Calculated properties

We ran r2SCAN+rVV10 on AgBeGaTe₃ (space group Cc, #9) and found that its shear modulus μ is 23 GPa and its elastic modulus is 61 GPa.
We ran GGA-PBEsol on Sc₃SbTe (space group Pnma, #62) and found that its shear modulus μ is 42 GPa and its elastic modulus is 106 GPa.
We ran r²SCAN on Ca₂Pd₇ZnP₃ (space group I-4m2, #119) and found that its shear modulus μ is 43 GPa and its elastic modulus is 116 GPa.
We ran r²SCAN on Cs₄Rb₁₀Si₄Te₃F₂₄ (space group R-3m, #166) and found that its shear modulus μ is 7 GPa and its elastic modulus is 17 GPa.
We ran r2SCAN+rVV10 on Ac₃SnC (space group Pm-3m, #221) and found that its shear modulus μ is 37 GPa and its elastic modulus is 92 GPa.
We ran r²SCAN on potassium amide (space group P2₁/m, #11) and found that its shear modulus μ is 11 GPa and its elastic modulus is 27 GPa.
We ran r²SCAN on Ra4Te3 (space group R-3m) and found that its shear modulus μ is 8 GPa and its elastic modulus is 20 GPa.
When Sb₂SeS₂ (space group R-3m, #166) is calculated with r2SCAN+D4, the shear modulus μ is 20 GPa and the elastic modulus is 50 GPa.